[SG4] Hf2PdSbTi4 [Pm]: volume = 17.6 Å³ per atom